Calculated properties

[HSE06] α-Ti (P63/mmc), -2.4% uniaxial strain along [1-100]: density of states within about 0.2 eV of the Fermi level = 0.565 states/eV per atom, mean Fermi velocity = 4.157 10⁵ m/s